Computed values

cyclo[C(CH2CH3)(SiCl3)CHCHCHCH] adsorbed on Ni/Si-terminated NiSi(010) (axes b < a < c) by optB88-vdW//rev-vdW-DF2 (remark: the same calculation in rev-vdW-DF2 missed its lab check on binding energies) => adsorption free energy in the harmonic approximation at 200 °C and 10 Pa -0.54 eV, adsorption free energy in the harmonic approximation at 300 °C and 10 Pa -0.21 eV, adsorption free energy in the harmonic approximation at 400 °C and 10 Pa 0.11 eV
a-InGaZnO₄ at a low density of 5.24 g/cm³, O atom (bonded to 2 In and 1 Ga at 1.83 to 2.11 Å), melt-quench model no. 1, without defects by LAK on r2SCAN geometries (remark: such values missed their lab check; a learned potential made the glass) => C_Q(¹⁷O) 5.52 MHz
clean Ru(0001), reaction [I]* + Ru(EtCp)2 → EtCp* + [I]Ru(EtCp) (Ru(EtCp)2 = bis(ethylcyclopentadienyl)ruthenium) at a full inhibitor layer of iodoethane (bound by EtI → C2H4* + I* + ½ H2; 2.5 per nm²), 1.57 nm² supercell by r2SCAN+rVV10 (remark: not checked against measurements) => energy of the separated products relative to the separated reactants 3.25 eV
gas-phase ion-pair formation e⁻ + CoCl2(SMe2) → CoCl2⁻ + Me2S⁺ + e⁻ by B2GP-PLYP-D3(BJ)//ωB97X-D3(BJ) (remark: not checked against measurements; spin-contaminated) => 0 K thermochemical limit for the reaction 6.84 eV